First-principles data

Within HSE, Ta6FeC3S6 (C2/m) (remark: doubtful: it includes the strain energy of another functional's geometry) is found to have a formation energy from the elements of -0.9 eV atom⁻¹.

Pb2ZnSe2Te (I-4m2) was studied in SevenNet-0 (machine-learned potential), where its formation energy from the elements equals -0.5 eV atom⁻¹.

Experimentally, HgSe (cubic, F-43m) has a formation enthalpy of -59 kJ/mol. NaCl-type HgSe (input structure in space group I4/mmm) was studied in OFR2, where its formation energy from the elements equals -0.1 eV atom⁻¹.

Within r²SCAN+rVV10, MgCr2Cl6 (C2/m) is found to have a formation energy from the elements of -1.7 eV atom⁻¹.

CoAu5Ga2Bi2 (P3m1) was studied in MACE-MPA-0 (machine-learned potential), where its formation energy from the elements equals 0.0 eV atom⁻¹.

AgCd2GaSe4 (Pm) was studied in DFT-LDA, where its formation energy from the elements equals -0.3 eV atom⁻¹.

Within SevenNet-0 (machine-learned potential), RhCo5Ni4 (P3m1) is found to have a formation energy from the elements of 0.1 eV atom⁻¹.

Within GGA-PBEsol, TiNbMo3Al3 (Pmm2) is found to have a formation energy from the elements of -0.2 eV atom⁻¹.

Within GGA-PBEsol, MoNi4Cu (I422) is found to have a formation energy from the elements of 0.4 eV atom⁻¹.

Within MS2, InScN2 (P3m1) (remark: doubtful: it includes the strain energy of another functional's geometry) is found to have a formation energy from the elements of -0.9 eV atom⁻¹.

Sn2HfS4Se2 (C2/m) was studied in r²SCAN+D3(BJ), where its formation energy from the elements equals -0.9 eV atom⁻¹.

ZrScC4 (P6/mmm) was studied in LAK (remark: doubtful: it includes the strain energy of another functional's geometry), where its formation energy from the elements equals 0.7 eV atom⁻¹.